With PBEsol ΔSCF on r2SCAN+rVV10 geometries, we obtain for a surface Hf atom (bonded to 5 O and N, and to N of the adsorbate; 1.2 Å below the adsorbate-free surface's top heavy atom) beside intact adsorbed aniline on amino-functionalized (001) facet of monoclinic-phase HfO2, carrying 3.8 NH2 bridges and 3.8 OH bridges per nm² (surface coverage 0.95 nm⁻²) (remark: its lab check passed, but had no case like this; the surface is metastable, as it has a lower form; its calibration, in a metal, may not carry over; less sure for a transition metal in a compound) a core-level Hf 4f7/2 binding energy (from the vacuum level of the adsorbate-free surface, calibrated to one measured line) of 20.19 eV.